According to PBEsol on HSE06 geometries, a Cr atom occupying an Al lattice site (Cr_Al) in AlN (charge -1, spin 2, about C3v symmetry, nucleus: Al with 4 N at 1.86 to 1.91 Å, 3.08 Å from the atom with the most spin, mean of 3 alike) has a quadrupole coupling eQVzz/h of ²⁷Al of -3.59 MHz and a net spin on the atom (in its Voronoi cell) of 0.015 electrons.
According to DD-PBE0 on HSE06 geometries, the Si-Ca pair (Si_Al–Ca_Al) in sapphire (Al2O3) (charge +1, spin 1/2, about C1 symmetry, nucleus: Al with 6 O at 1.80 to 2.18 Å, 2.18 Å from the atom with the most spin) has a quadrupole coupling eQVzz/h of ²⁷Al of -6.88 MHz and a net spin on the atom (in its Voronoi cell) of -0.008 electrons.